Calculated properties

Compound; System; Theory; Remark; A_iso(⁶⁹Ga) [MHz]; Axial hyperfine coupling constant b of ⁶⁹Ga (with A∥ = a + 2b) [MHz]
α-gallium mononitride; Co(i), charge +2, spin 3/2, about C3v symmetry, nucleus: Ga with 4 N at 1.94 to 1.98 Å, 3.82 Å from the atom with the most spin, mean of 3 alike; HSE06; the isotropic part lacks core polarization; -0.87; 0.42